trigonal BaCaAg2As2 (space group #164), -1.5% strain applied along the [11-20] axis by DFT (r2SCAN) => strain energy per atom 1.841 meV per atom, axial stress under uniaxial loading (tensile positive) -1.555 GPa
NaLiV2S4 (space group P-3m1) by hybrid DFT (HSE06) => C13 34.98 GPa, C33 160.4 GPa, C44 50.33 GPa, Poisson's ratio (Voigt–Reuss–Hill average) 0.215, longitudinal wave speed c_L in a polycrystal 6.838 km s⁻¹, v_t (polycrystal) 4.119 km s⁻¹